Relaxed structures from a DFT study of the ligand transfer F* + B(OCH3)3 → OCH3* + BF(OCH3)2, which hands OCH3 to a top Hf atom (originally bonded to 5 F and 3 O) on fluorinated monoclinic HfO2(-111), with 18.3 F per nm²

They can include metastable forms and reference structures, such as a clean host or a free molecule. Learned potentials proposed many of the starting structures, and made any amorphous part.

A slab (BC3F48H9Hf36O51), relaxed in r2SCAN+rVV10 with the first 48 atoms held:
148
Lattice="11.8704 0 0 -4.9449 11.0328 0 0 0 27.5" pbc="T T F"
F 9.338 1.95 6.002
F 3.736 5.632 6
F -1.868 9.308 6
F 6.496 1.331 6.55
F 0.893 5.012 6.549
F 7.156 8.689 6.55
F 2.478 2.904 6.79
F 8.741 6.584 6.793
F 3.136 10.257 6.793
F -0.059 2.375 6.91
F 6.208 6.051 6.912
F 0.603 9.726 6.913
F 7.902 3.656 7.112
F 2.297 7.333 7.113
F -3.308 11.009 7.113
F 10.588 0.273 7.436
F 4.982 3.952 7.436
F -0.624 7.63 7.437
O 4.238 0.622 7.831
Hf 9.644 2.478 7.787
O -1.368 4.301 7.831
Hf 4.039 6.155 7.787
O 4.898 7.978 7.832
Hf -1.566 9.832 7.786
Hf 6.326 0.195 8.047
Hf 0.721 3.875 8.045
Hf 6.986 7.552 8.046
Hf 3.796 2.488 8.232
Hf -1.809 6.166 8.234
Hf 4.457 9.844 8.233
F 8.348 0.873 8.5
F 2.743 4.551 8.499
F -2.862 8.229 8.502
Hf 0.484 0.349 8.714
Hf 6.749 4.027 8.713
Hf 1.143 7.705 8.713
F 1.806 2.053 8.871
O 5.873 2.157 8.941
F 8.072 5.729 8.873
O 0.267 5.835 8.941
F 2.467 9.407 8.875
O 6.533 9.512 8.942
O -0.677 2.062 9.205
O 5.588 5.74 9.205
O -0.017 9.419 9.206
O 8.494 3.226 9.455
O 2.889 6.904 9.455
O -2.716 10.583 9.456
O 3.816 2.907 10.174
O -1.791 6.597 10.162
O 4.469 10.266 10.195
O 6.619 0.21 10.519
O 0.998 3.879 10.477
O 7.254 7.566 10.487
O 0.207 0.253 10.821
O 6.484 3.921 10.818
O 0.872 7.612 10.816
Hf 5.495 1.981 11.118
Hf -0.098 5.646 11.083
Hf 6.149 9.342 11.134
O -1.403 4.099 11.247
O 4.206 0.425 11.267
Hf -0.29 2.317 11.292
Hf 5.973 5.989 11.276
O 4.871 7.774 11.29
Hf 0.38 9.683 11.307
O 9.628 1.68 11.536
Hf 8.54 3.467 11.497
O 4.024 5.364 11.498
Hf 2.918 7.14 11.502
O -1.566 9.043 11.545
Hf -2.678 10.823 11.508
Hf 2.765 3.808 11.725
Hf -2.86 7.491 11.698
Hf 8.376 0.105 11.769
O 1.772 1.851 11.966
O 8.029 5.524 11.972
O 2.43 9.198 12.005
O 1.632 5.573 12.325
O -3.959 9.269 12.336
O 7.252 1.901 12.384
O -1.19 6.52 12.617
O 4.467 2.893 12.662
O 5.087 10.197 12.731
O -0.261 2.603 13.326
O 5.982 6.167 13.332
O 0.444 10.01 13.35
O 2.606 0.03 13.618
O 8.877 3.701 13.613
O 3.263 7.329 13.576
O -3.242 7.298 13.82
O 2.358 3.631 13.855
F 0.78 7.443 13.88
F 0.15 0.083 13.978
Hf 1.474 1.78 14.032
O 3.04 10.946 13.958
Hf 7.75 5.441 14.058
Hf 2.14 9.083 14.084
F 6.436 3.692 14.241
F -0.127 4.919 14.299
F 6.234 8.533 14.343
F 5.485 1.344 14.45
Hf 7.664 1.917 14.609
Hf -1.19 6.964 14.553
Hf 4.373 3.308 14.682
Hf 1.897 5.631 14.709
Hf -3.607 9.271 14.717
O 9.696 1.481 14.848
O -1.521 8.858 14.841
Hf 5.154 10.616 14.759
O 3.954 5.215 14.943
Hf 4.863 6.974 14.974
Hf -1.382 3.334 15.093
Hf -0.726 10.712 15.056
F 3.972 9.013 15.235
F -2.393 5.505 15.349
F 3.17 1.783 15.367
F 0.383 2.226 15.667
F 6.646 5.908 15.673
F 1.006 9.515 15.692
F 2.57 7.178 15.85
F 8.472 3.32 15.944
F 0.13 6.589 15.993
F 6.701 10.123 16.017
F -2.755 10.658 15.969
F 1.774 4.505 16.235
F 8.236 8.07 16.213
F 7.188 1.115 16.253
F 5.212 3.163 16.39
F -0.966 4.082 16.778
F 5.048 7.378 16.828
F 4.548 0.142 16.86
O 4.494 10.689 17.059
H 2.483 10.227 17.218
O 10.827 1.424 17.695
H 3.599 8.905 17.7
C 3.405 9.973 17.723
B 10.402 0.169 17.963
H 0.27 2.925 18.145
H 0.937 1.279 18.325
H 6.122 8.61 18.315
C 0.065 1.916 18.479
H 3.34 10.327 18.75
O 5.913 10.55 19.048
C 5.937 9.136 19.248
H -0.203 1.912 19.535
H 4.996 8.791 19.681
H 6.744 8.933 19.949

A slab (BC3F48H9Hf36O51), relaxed in r2SCAN+rVV10 with the first 48 atoms held:
148
Lattice="11.8704 0 0 -4.9449 11.0328 0 0 0 27.5" pbc="T T F"
F 9.338 1.95 6.002
F 3.736 5.632 6
F -1.868 9.308 6
F 6.496 1.331 6.55
F 0.893 5.012 6.549
F 7.156 8.689 6.55
F 2.478 2.904 6.79
F 8.741 6.584 6.793
F 3.136 10.257 6.793
F -0.059 2.375 6.91
F 6.208 6.051 6.912
F 0.603 9.726 6.913
F 7.902 3.656 7.112
F 2.297 7.333 7.113
F -3.308 11.009 7.113
F 10.588 0.273 7.436
F 4.982 3.952 7.436
F -0.624 7.63 7.437
O 4.238 0.622 7.831
Hf 9.644 2.478 7.787
O -1.368 4.301 7.831
Hf 4.039 6.155 7.787
O 4.898 7.978 7.832
Hf -1.566 9.832 7.786
Hf 6.326 0.195 8.047
Hf 0.721 3.875 8.045
Hf 6.986 7.552 8.046
Hf 3.796 2.488 8.232
Hf -1.809 6.166 8.234
Hf 4.457 9.844 8.233
F 8.348 0.873 8.5
F 2.743 4.551 8.499
F -2.862 8.229 8.502
Hf 0.484 0.349 8.714
Hf 6.749 4.027 8.713
Hf 1.143 7.705 8.713
F 1.806 2.053 8.871
O 5.873 2.157 8.941
F 8.072 5.729 8.873
O 0.267 5.835 8.941
F 2.467 9.407 8.875
O 6.533 9.512 8.942
O -0.677 2.062 9.205
O 5.588 5.74 9.205
O -0.017 9.419 9.206
O 8.494 3.226 9.455
O 2.889 6.904 9.455
O -2.716 10.583 9.456
O 3.813 2.91 10.172
O -1.792 6.591 10.166
O 4.47 10.263 10.19
O 6.616 0.211 10.512
O 0.995 3.879 10.483
O 7.257 7.561 10.484
O 0.206 0.252 10.823
O 6.485 3.924 10.817
O 0.87 7.608 10.816
Hf 5.486 1.985 11.113
Hf -0.097 5.646 11.086
Hf 6.157 9.334 11.123
O 4.206 0.423 11.265
Hf -0.295 2.316 11.307
O -1.402 4.097 11.264
Hf 5.973 5.988 11.28
O 4.872 7.774 11.286
Hf 0.377 9.68 11.302
O 9.622 1.679 11.533
Hf 8.544 3.472 11.501
O 4.022 5.366 11.495
Hf 2.919 7.14 11.504
O -1.567 9.038 11.537
Hf -2.678 10.816 11.506
Hf 8.371 0.101 11.748
Hf 2.766 3.812 11.727
Hf -2.859 7.488 11.704
O 1.778 1.85 11.958
O 8.033 5.524 11.976
O 2.426 9.198 11.992
O 1.632 5.572 12.332
O -3.96 9.263 12.33
O 7.244 1.906 12.369
O -1.188 6.517 12.626
O 4.468 2.901 12.659
O 5.091 10.195 12.712
O -0.262 2.578 13.348
O 5.981 6.166 13.334
O 0.43 9.991 13.347
O 2.616 0.019 13.609
O 8.854 3.688 13.643
O 3.264 7.34 13.577
O -3.242 7.298 13.827
O 2.359 3.628 13.857
F 0.781 7.437 13.881
O 3.021 10.942 13.922
F 0.163 0.07 13.991
Hf 1.483 1.769 14.013
Hf 7.749 5.441 14.059
Hf 2.134 9.084 14.075
F 6.427 3.691 14.279
F -0.139 4.894 14.337
F 6.227 8.527 14.327
F 5.468 1.339 14.43
Hf 7.673 1.927 14.539
Hf -1.189 6.946 14.565
Hf 4.366 3.3 14.691
Hf 1.898 5.625 14.714
Hf -3.626 9.259 14.741
Hf 5.144 10.607 14.713
O 9.675 1.467 14.757
O 3.96 5.213 14.924
O -1.532 8.844 14.872
Hf 4.86 6.975 14.994
Hf -0.731 10.7 15.048
Hf -1.354 3.283 15.236
F 3.967 9.03 15.242
F 3.169 1.766 15.362
F -2.418 5.511 15.368
F 0.475 2.285 15.686
F 6.64 5.897 15.679
F 1.027 9.531 15.692
F 2.614 7.156 15.861
F 8.512 3.28 15.992
F 0.163 6.612 15.991
F 6.62 10.126 16.025
F -2.796 10.667 15.963
F 7.155 1.163 16.203
F 8.198 8.071 16.234
F 1.816 4.515 16.255
F 5.158 3.171 16.424
F -0.878 4.269 16.798
F 5.086 7.423 16.831
F 4.522 0.117 16.861
O 4.295 10.83 17.07
O 10.463 1.809 17.2
H 3.566 8.932 17.456
H 2.345 10.255 17.56
B 9.392 1.037 17.663
C 3.363 9.944 17.777
H 0.351 1.025 17.984
H 0.186 2.807 18.065
C -0.324 1.857 18.178
O 8.611 1.399 18.686
H 9.289 3.383 18.686
H 3.557 10.033 18.842
H 7.542 3.129 18.891
C 8.53 2.751 19.149
H -0.743 1.78 19.181
H 8.652 2.747 20.232

A slab (BC3F48H9Hf36O51), relaxed in r2SCAN+rVV10 with the first 48 atoms held:
148
Lattice="11.8704 0 0 -4.9449 11.0328 0 0 0 27.5" pbc="T T F"
F 9.338 1.95 6.002
F 3.736 5.632 6
F -1.868 9.308 6
F 6.496 1.331 6.55
F 0.893 5.012 6.549
F 7.156 8.689 6.55
F 2.478 2.904 6.79
F 8.741 6.584 6.793
F 3.136 10.257 6.793
F -0.059 2.375 6.91
F 6.208 6.051 6.912
F 0.603 9.726 6.913
F 7.902 3.656 7.112
F 2.297 7.333 7.113
F -3.308 11.009 7.113
F 10.588 0.273 7.436
F 4.982 3.952 7.436
F -0.624 7.63 7.437
O 4.238 0.622 7.831
Hf 9.644 2.478 7.787
O -1.368 4.301 7.831
Hf 4.039 6.155 7.787
O 4.898 7.978 7.832
Hf -1.566 9.832 7.786
Hf 6.326 0.195 8.047
Hf 0.721 3.875 8.045
Hf 6.986 7.552 8.046
Hf 3.796 2.488 8.232
Hf -1.809 6.166 8.234
Hf 4.457 9.844 8.233
F 8.348 0.873 8.5
F 2.743 4.551 8.499
F -2.862 8.229 8.502
Hf 0.484 0.349 8.714
Hf 6.749 4.027 8.713
Hf 1.143 7.705 8.713
F 1.806 2.053 8.871
O 5.873 2.157 8.941
F 8.072 5.729 8.873
O 0.267 5.835 8.941
F 2.467 9.407 8.875
O 6.533 9.512 8.942
O -0.677 2.062 9.205
O 5.588 5.74 9.205
O -0.017 9.419 9.206
O 8.494 3.226 9.455
O 2.889 6.904 9.455
O -2.716 10.583 9.456
O 3.814 2.903 10.17
O -1.79 6.606 10.162
O 4.466 10.248 10.206
O 6.626 0.197 10.526
O 0.992 3.891 10.473
O 7.258 7.576 10.509
O 0.209 0.254 10.822
O 6.478 3.91 10.815
O 0.878 7.618 10.819
Hf 5.496 1.974 11.119
Hf -0.119 5.657 11.097
O -1.414 4.096 11.225
Hf 6.157 9.349 11.151
O 4.213 0.424 11.264
Hf -0.296 2.323 11.284
Hf 5.976 5.985 11.271
O 4.88 7.776 11.325
Hf 0.388 9.677 11.324
O 9.623 1.67 11.534
Hf 8.537 3.453 11.485
O 4.013 5.368 11.481
Hf 2.922 7.151 11.498
O -1.562 9.051 11.545
Hf -2.671 10.837 11.511
Hf 2.761 3.809 11.703
Hf -2.841 7.488 11.71
Hf 8.377 0.084 11.789
O 1.75 1.876 11.958
O 8.029 5.51 11.951
O 2.443 9.18 12.055
O 1.623 5.586 12.33
O 7.245 1.875 12.394
O -3.939 9.295 12.36
O -1.202 6.496 12.639
O 4.452 2.897 12.651
O 5.118 10.236 12.747
O -0.269 2.652 13.32
O 5.955 6.059 13.321
O 0.464 10.011 13.361
O 2.613 0.118 13.592
O 8.87 3.676 13.585
O 3.257 7.285 13.599
O 8.588 7.259 13.8
O 2.367 3.661 13.851
Hf 1.463 1.817 14.036
Hf 7.743 5.394 14.03
F 0.712 7.427 13.956
O 3.059 10.922 13.994
F 0.142 0.122 14.095
F 6.417 3.668 14.201
F 6.24 8.433 14.169
Hf 2.113 9.053 14.162
F 5.444 1.35 14.429
F -0.115 5.016 14.442
Hf 7.631 1.899 14.603
Hf 1.959 5.673 14.605
Hf -1.273 7.009 14.629
Hf 4.369 3.325 14.671
O -1.569 8.93 14.691
Hf -3.652 9.24 14.689
Hf 5.139 10.648 14.786
O 9.688 1.526 14.896
O 3.956 5.234 14.994
Hf 4.921 6.973 14.956
Hf -0.769 10.743 15.041
Hf -1.408 3.388 15.056
F 4.023 8.992 15.245
F -2.411 5.427 15.339
F 3.145 1.831 15.389
F 0.401 2.367 15.656
F 6.684 5.947 15.661
F 0.963 9.598 15.72
F 2.332 7.338 15.778
F 8.318 3.346 15.897
F -2.856 10.672 15.916
F 6.596 9.812 15.966
F 7.11 1.058 16.22
F 1.689 4.725 16.232
F -3.442 7.981 16.151
F -0.28 6.839 16.257
F 5.232 3.155 16.368
F 4.958 7.272 16.831
F 4.42 0.142 16.869
F -1.212 3.763 16.901
O 4.447 10.899 17.029
H 2.544 10.11 17.364
O 11.444 0.784 17.62
H 3.918 8.984 17.65
C 3.549 9.999 17.758
B 10.125 0.749 17.885
H 1.466 1.406 18.031
H 7.569 1.392 18.324
H 0.209 2.639 18.328
C 0.464 1.585 18.413
H 3.556 10.276 18.809
O 9.59 1.452 18.893
H 8.171 2.92 18.986
C 8.224 1.835 19.07
H 0.407 1.27 19.455
H 7.912 1.534 20.07

A slab (CF47H3Hf36O49), relaxed in r2SCAN+rVV10 with the first 48 atoms held:
136
Lattice="11.8704 0 0 -4.9449 11.0328 0 0 0 27.5" pbc="T T F"
F 9.338 1.95 6.002
F 3.736 5.632 6
F -1.868 9.308 6
F 6.496 1.331 6.55
F 0.893 5.012 6.549
F 7.156 8.689 6.55
F 2.478 2.904 6.79
F 8.741 6.584 6.793
F 3.136 10.257 6.793
F -0.059 2.375 6.91
F 6.208 6.051 6.912
F 0.603 9.726 6.913
F 7.902 3.656 7.112
F 2.297 7.333 7.113
F -3.308 11.009 7.113
F 10.588 0.273 7.436
F 4.982 3.952 7.436
F -0.624 7.63 7.437
O 4.238 0.622 7.831
Hf 9.644 2.478 7.787
O -1.368 4.301 7.831
Hf 4.039 6.155 7.787
O 4.898 7.978 7.832
Hf -1.566 9.832 7.786
Hf 6.326 0.195 8.047
Hf 0.721 3.875 8.045
Hf 6.986 7.552 8.046
Hf 3.796 2.488 8.232
Hf -1.809 6.166 8.234
Hf 4.457 9.844 8.233
F 8.348 0.873 8.5
F 2.743 4.551 8.499
F -2.862 8.229 8.502
Hf 0.484 0.349 8.714
Hf 6.749 4.027 8.713
Hf 1.143 7.705 8.713
F 1.806 2.053 8.871
O 5.873 2.157 8.941
F 8.072 5.729 8.873
O 0.267 5.835 8.941
F 2.467 9.407 8.875
O 6.533 9.512 8.942
O -0.677 2.062 9.205
O 5.588 5.74 9.205
O -0.017 9.419 9.206
O 8.494 3.226 9.455
O 2.889 6.904 9.455
O -2.716 10.583 9.456
O 3.813 2.924 10.166
O -1.798 6.582 10.172
O 4.471 10.267 10.175
O 6.604 0.21 10.49
O 0.999 3.879 10.484
O 7.266 7.553 10.494
O 0.213 0.246 10.818
O 6.478 3.933 10.819
O 0.872 7.611 10.815
Hf 5.492 1.979 11.097
Hf -0.091 5.65 11.083
Hf 6.153 9.334 11.109
O 4.202 0.417 11.243
Hf -0.293 2.308 11.291
O -1.388 4.098 11.28
Hf 5.981 5.991 11.321
O 4.871 7.775 11.261
Hf 0.37 9.673 11.302
O 9.626 1.689 11.528
Hf 8.532 3.483 11.51
Hf 2.929 7.158 11.513
O -1.581 9.029 11.548
Hf -2.673 10.817 11.497
O 4.036 5.366 11.559
Hf 8.358 0.125 11.723
Hf 2.751 3.806 11.719
Hf -2.871 7.459 11.72
O 1.769 1.842 11.976
O 8.028 5.517 12.028
O 2.417 9.215 11.988
O 7.238 1.913 12.345
O 1.647 5.592 12.336
O -3.969 9.249 12.357
O 4.403 2.832 12.638
O -1.164 6.535 12.622
O 5.11 10.229 12.658
O -0.262 2.501 13.344
O 6.035 6.298 13.373
O 0.415 9.988 13.352
O 2.63 0.007 13.596
O 8.888 3.682 13.608
O 3.306 7.433 13.593
O 2.339 3.623 13.86
F 6.34 3.761 13.94
O -3.216 7.276 13.877
F 0.814 7.45 13.919
O 3.03 10.997 13.865
F 0.166 0.021 14.095
Hf 1.494 1.737 14.058
Hf 2.146 9.138 14.09
Hf 7.733 5.394 14.166
F -0.081 4.91 14.279
F 5.496 1.318 14.415
F 6.174 8.681 14.453
Hf 7.568 1.993 14.627
Hf 4.37 3.332 14.608
Hf -1.158 6.97 14.551
Hf -3.595 9.26 14.645
Hf 5.064 10.702 14.646
Hf 1.924 5.632 14.716
O 3.975 5.238 14.905
O -1.544 8.852 14.929
O 9.575 1.565 14.975
Hf -1.334 3.332 15.046
Hf 4.854 7.048 15.046
Hf -0.734 10.707 15.063
F 3.216 1.79 15.354
F -2.314 5.488 15.355
F 3.881 9.19 15.376
F 0.406 2.211 15.69
F 6.587 5.927 15.726
F 1.012 9.559 15.7
F 7.972 3.643 15.782
F 2.625 7.151 15.868
F -2.91 10.73 15.892
F 0.137 6.548 16.008
F 7.306 0.991 16.219
F 5.415 3.104 16.202
F 1.76 4.5 16.237
F 7.995 8.257 16.23
F 6.072 10.477 16.269
F 4.454 0.12 16.875
O -1.281 3.673 16.889
F 5.036 7.466 16.875
H 0.17 2.872 18.115
C -0.685 3.549 18.161
H -0.347 4.531 18.495
H 10.446 3.16 18.862

A slab (BC3F48H9Hf36O51), relaxed in r2SCAN+rVV10 with the first 48 atoms held:
148
Lattice="11.8704 0 0 -4.9449 11.0328 0 0 0 27.5" pbc="T T F"
F 9.338 1.95 6.002
F 3.736 5.632 6
F -1.868 9.308 6
F 6.496 1.331 6.55
F 0.893 5.012 6.549
F 7.156 8.689 6.55
F 2.478 2.904 6.79
F 8.741 6.584 6.793
F 3.136 10.257 6.793
F -0.059 2.375 6.91
F 6.208 6.051 6.912
F 0.603 9.726 6.913
F 7.902 3.656 7.112
F 2.297 7.333 7.113
F -3.308 11.009 7.113
F 10.588 0.273 7.436
F 4.982 3.952 7.436
F -0.624 7.63 7.437
O 4.238 0.622 7.831
Hf 9.644 2.478 7.787
O -1.368 4.301 7.831
Hf 4.039 6.155 7.787
O 4.898 7.978 7.832
Hf -1.566 9.832 7.786
Hf 6.326 0.195 8.047
Hf 0.721 3.875 8.045
Hf 6.986 7.552 8.046
Hf 3.796 2.488 8.232
Hf -1.809 6.166 8.234
Hf 4.457 9.844 8.233
F 8.348 0.873 8.5
F 2.743 4.551 8.499
F -2.862 8.229 8.502
Hf 0.484 0.349 8.714
Hf 6.749 4.027 8.713
Hf 1.143 7.705 8.713
F 1.806 2.053 8.871
O 5.873 2.157 8.941
F 8.072 5.729 8.873
O 0.267 5.835 8.941
F 2.467 9.407 8.875
O 6.533 9.512 8.942
O -0.677 2.062 9.205
O 5.588 5.74 9.205
O -0.017 9.419 9.206
O 8.494 3.226 9.455
O 2.889 6.904 9.455
O -2.716 10.583 9.456
O 3.806 2.907 10.184
O -1.792 6.579 10.174
O 4.474 10.279 10.163
O 6.598 0.208 10.484
O 1.01 3.879 10.51
O 7.26 7.56 10.482
O 0.212 0.256 10.819
O 6.473 3.933 10.818
O 0.876 7.597 10.817
Hf 5.507 1.979 11.102
Hf -0.109 5.655 11.116
Hf 6.149 9.332 11.095
O 4.855 7.773 11.237
O 4.214 0.421 11.287
Hf -0.28 2.318 11.324
O -1.392 4.099 11.272
Hf 5.972 5.998 11.302
Hf 0.365 9.664 11.276
Hf 8.534 3.48 11.517
Hf 2.933 7.139 11.496
O -1.59 9.043 11.503
Hf -2.684 10.837 11.5
O 9.645 1.692 11.553
O 4.024 5.351 11.555
Hf 8.361 0.134 11.71
Hf -2.843 7.476 11.711
Hf 2.748 3.768 11.752
O 1.765 1.839 12.025
O 8.018 5.538 11.982
O 2.421 9.199 11.968
O 7.255 1.919 12.33
O -3.978 9.255 12.331
O 1.639 5.568 12.38
O 5.068 10.192 12.632
O 4.432 2.842 12.675
O -1.134 6.568 12.657
O 6.027 6.356 13.35
O 0.372 9.832 13.33
O -0.222 2.625 13.384
O 8.887 3.753 13.6
O 3.27 7.373 13.603
O -2.343 10.982 13.587
O -3.226 7.313 13.847
O 3 10.977 13.828
O 2.39 3.584 13.943
F 6.405 3.79 13.912
F 0.082 0.052 13.967
Hf 2.143 9.111 14.047
Hf 7.739 5.462 14.074
Hf 1.437 1.711 14.171
F 0.837 7.368 14.218
F 5.56 1.178 14.282
F 6.143 8.697 14.415
F -0.117 5.025 14.467
Hf 4.472 3.27 14.633
Hf 2.059 5.588 14.609
Hf -3.64 9.313 14.582
Hf 5.019 10.68 14.615
Hf 7.564 1.947 14.703
Hf -1.213 6.994 14.672
O 9.618 1.56 14.835
O 4.089 5.171 14.837
O -1.626 8.903 14.961
Hf -0.715 10.666 14.979
Hf -1.392 3.372 15.091
Hf 4.883 7.031 15.088
F 3.334 1.661 15.241
F -2.438 5.512 15.384
F 3.84 9.161 15.353
F 6.587 5.833 15.704
F 1.049 9.612 15.673
O 0.357 2.284 15.789
F -3.173 10.904 15.795
F 8.333 3.402 15.91
F 2.837 7.011 15.929
F 5.931 2.786 15.964
F 7.526 0.761 16.207
F 7.976 8.31 16.183
F 6.036 10.52 16.242
F 1.616 4.781 16.27
F -0.352 6.842 16.373
F 4.321 0.007 16.845
F 5.303 7.713 16.799
F 3.705 3.36 16.893
F -1.25 3.879 16.918
C 0.665 2.078 17.193
H 1.61 1.55 17.269
H -0.123 1.469 17.631
H 0.717 3.049 17.673
O 4.291 5.346 17.867
B 3.897 4.084 18.055
H 3.695 1.52 18.515
H 3.839 7.088 18.847
C 4.479 6.222 18.994
H 5.518 6.541 19.003
O 3.702 3.49 19.235
C 3.426 2.094 19.401
H 2.367 1.967 19.625
H 4.224 5.708 19.919
H 4.016 1.748 20.247

A slab (BC3F48H9Hf36O51), relaxed in r2SCAN+rVV10 with the first 48 atoms held:
148
Lattice="11.8704 0 0 -4.9449 11.0328 0 0 0 27.5" pbc="T T F"
F 9.338 1.95 6.002
F 3.736 5.632 6
F -1.868 9.308 6
F 6.496 1.331 6.55
F 0.893 5.012 6.549
F 7.156 8.689 6.55
F 2.478 2.904 6.79
F 8.741 6.584 6.793
F 3.136 10.257 6.793
F -0.059 2.375 6.91
F 6.208 6.051 6.912
F 0.603 9.726 6.913
F 7.902 3.656 7.112
F 2.297 7.333 7.113
F -3.308 11.009 7.113
F 10.588 0.273 7.436
F 4.982 3.952 7.436
F -0.624 7.63 7.437
O 4.238 0.622 7.831
Hf 9.644 2.478 7.787
O -1.368 4.301 7.831
Hf 4.039 6.155 7.787
O 4.898 7.978 7.832
Hf -1.566 9.832 7.786
Hf 6.326 0.195 8.047
Hf 0.721 3.875 8.045
Hf 6.986 7.552 8.046
Hf 3.796 2.488 8.232
Hf -1.809 6.166 8.234
Hf 4.457 9.844 8.233
F 8.348 0.873 8.5
F 2.743 4.551 8.499
F -2.862 8.229 8.502
Hf 0.484 0.349 8.714
Hf 6.749 4.027 8.713
Hf 1.143 7.705 8.713
F 1.806 2.053 8.871
O 5.873 2.157 8.941
F 8.072 5.729 8.873
O 0.267 5.835 8.941
F 2.467 9.407 8.875
O 6.533 9.512 8.942
O -0.677 2.062 9.205
O 5.588 5.74 9.205
O -0.017 9.419 9.206
O 8.494 3.226 9.455
O 2.889 6.904 9.455
O -2.716 10.583 9.456
O 3.806 2.906 10.184
O -1.792 6.579 10.174
O 4.475 10.28 10.163
O 6.598 0.208 10.483
O 1.009 3.878 10.512
O 7.26 7.561 10.483
O 0.212 0.256 10.821
O 6.473 3.932 10.819
O 0.876 7.598 10.817
Hf 5.506 1.979 11.101
Hf -0.109 5.656 11.117
Hf 6.149 9.331 11.096
O 4.854 7.773 11.234
O 4.215 0.421 11.291
Hf -0.278 2.317 11.329
O -1.39 4.098 11.279
Hf 5.973 5.998 11.299
Hf 0.365 9.665 11.275
Hf 8.537 3.476 11.515
Hf 2.934 7.138 11.496
O -1.591 9.046 11.5
Hf -2.684 10.839 11.503
O 9.647 1.689 11.555
O 4.022 5.35 11.553
Hf 8.363 0.13 11.71
Hf -2.841 7.479 11.712
Hf 2.746 3.767 11.751
O 1.766 1.839 12.03
O 8.026 5.536 11.975
O 2.422 9.203 11.965
O 7.254 1.917 12.332
O -3.98 9.256 12.335
O 1.638 5.568 12.38
O 5.065 10.185 12.636
O 4.432 2.845 12.671
O -1.132 6.577 12.654
O 6.03 6.353 13.339
O 0.371 9.82 13.33
O -0.222 2.617 13.391
O 8.879 3.737 13.602
O 3.265 7.378 13.602
O -2.344 10.98 13.593
O -3.224 7.314 13.85
O 3.001 10.977 13.834
O 2.39 3.581 13.948
F 6.399 3.788 13.933
F 0.072 0.051 13.971
Hf 2.143 9.11 14.044
Hf 7.742 5.46 14.06
Hf 1.433 1.704 14.188
F 0.836 7.366 14.245
F 5.559 1.178 14.271
F 6.143 8.697 14.437
F -0.135 5.025 14.451
Hf 4.456 3.274 14.629
Hf 2.059 5.586 14.607
Hf -3.635 9.318 14.584
Hf 5.015 10.683 14.621
Hf 7.564 1.952 14.688
Hf -1.217 6.996 14.675
O 9.615 1.565 14.842
O 4.098 5.181 14.819
O -1.629 8.908 14.967
Hf -0.708 10.669 14.988
Hf -1.388 3.372 15.098
Hf 4.881 7.039 15.089
F 3.336 1.66 15.255
F -2.437 5.501 15.375
F 3.846 9.149 15.357
F 6.624 5.883 15.688
F 1.061 9.624 15.673
O 0.365 2.301 15.8
F -3.208 10.926 15.791
F 8.297 3.412 15.911
F 2.845 6.989 15.933
F 5.902 2.76 15.974
F 7.521 0.78 16.211
F 7.967 8.329 16.194
F 1.56 4.802 16.252
F 6.004 10.521 16.261
F -0.395 6.839 16.391
F 3.68 3.484 16.87
F -1.294 3.849 16.936
F 5.232 7.604 16.858
F -0.639 11.006 16.851
C 0.705 2.104 17.205
H 1.704 1.681 17.273
H -0.015 1.409 17.63
H 0.663 3.068 17.697
O 5.22 4.824 17.833
B 4.638 3.622 17.876
H 6.464 6.307 18.433
H 7.183 4.682 18.5
O 4.732 2.55 18.662
C 6.282 5.267 18.685
H 6.759 2.122 18.753
C 5.887 2.162 19.407
H 5.988 5.189 19.732
H 5.688 1.164 19.789
H 6.07 2.841 20.239
